C_Si near the interface of SiO<sub>2</sub> with the polar (0001) and (000-1) faces of 4H-SiC, 1.4 Å deep in 4H-SiC, interface 2, C-face (000-1) 4H-SiC/SiO<sub>2</sub> by TASK (remark: one site in one model; one charge is only metastable; includes a wider rearrangement of the stack; the same calculation in HSE06 missed its lab check) → transition level above valence band of 4H-SiC (0/-2) 3.14 eV, transition level above valence band of 4H-SiC (-1/-2) 3.08 eV